| Compound | System | Method | Remark | log10[uptake rate on Ru(0001) / uptake rate on Si3N4] at 150 °C | log10[uptake rate on Ru(0001) / uptake rate on Si3N4] at 250 °C | log10[uptake rate on Ru(0001) / uptake rate on Si3N4] at 350 °C |
|---|---|---|---|---|---|---|
| Ru(0001) (bare) against a-Si3N4 terminated by NH2 at 4.3 per nm² and NH at 4.3 per nm² | initial uptake of tetrakis(dimethylamido)titanium after the inhibitor aniline (100 Pa; a full layer wherever it stays), precursor at 10 Pa | transition-state theory on optB88-vdW//r²SCAN+rVV10 (no better than guessing on published processes) | r2SCAN+rVV10 missed its lab check on sticking probabilities; first steps on ideal surfaces, not a film's selectivity; one patch of a glass that a learned potential made; the slab has a lower form; this approach missed its lab check on selectivity; uptake on Ru(0001) may be too high | -3.3 | -3.2 | -3.1 |